First-principles data

[r²SCAN] Rh5Ge3 (Pbam), (111) surface: surface energy = 1.76 J/m2
[HSE06] LaCCl (C2/m): computed band gap = 0.00 eV